First-principles data

Formula; Case; Theory; Remark; Result
Cu(CF3C(O)CC(CF3)O)(vtms) adsorbed on Al/Cu-terminated θ-CuAl2(101); vtms: vinyltrimethylsilane, SiC5H12; optB88-vdW//rev-vdW-DF2; "the same calculation in rev-vdW-DF2 missed its lab check; a bond is so stretched that an adsorbate may be little more than its pieces"; formation energy referenced to solid Cu and gaseous CH4, SiH4, H2O, HF and H2 10.56 eV
an O vacancy near the interface of amorphous La2O3 on amorphous SiO2; 3.1 Å into the amorphous La2O3 from interface 1, at a site bonded to 4 La, Fermi level at the VBM of amorphous La2O3, against O2 molecules; r2SCAN; "one site in one model; not checked against measurements"; "E^f (q = +1) 2.60 eV; E^f (q = 0) 5.96 eV"